According to DD-PBE0 on HSE06 geometries, a gallium vacancy ($\mathrm{V_{Ga}}$) in wurtzite GaN (charge -2, spin 1/2, about Cs symmetry, nucleus: Ga with 4 N at 1.85 to 1.98 Å, 3.86 Å from the atom with the most spin, mean of 2 alike) (remark: the isotropic part lacks core polarization) has an isotropic hf interaction constant a of ⁶⁹Ga of -5.35 MHz and a Ga-69 dipolar hyperfine constant A$_{dip}$ (A∥ = A$_{iso}$ + 2A_dip) of 0.28 MHz.